DFT results

Q: What does r²SCAN+rVV10 give for Al(100)/Bi2GeO5(110)?
A: The minimum distance across the interface d_min is 1.75 Å and the dipole-induced potential shift at the interface is 1.73 eV.

Q: What does r²SCAN+rVV10 give for Cu3Au(111) in contact with KCl(001) (remark: this method failed a lab check: a work of adhesion's change between two substrates)?
A: The separation work is 0.390 J/m², the W_ad (capped at 2γ_metal) is 0.392 J/m² and the contact angle θ is 139 °.

Task: estimate the r²SCAN+rVV10 result for BaS(100)/Pb3O4(100).
Answer: ideal work of separation (W_sep) 0.587 J/m², minimum distance across the interface d_min 2.61 Å and dipole-induced potential shift at the interface -0.178 eV

Q: What does r²SCAN+rVV10 give for NbTe2(20-1)/Ca2Ge(001) (remark: this method failed a lab check: work of separation)?
A: The ideal work of separation (W_sep) is 1.01 J/m².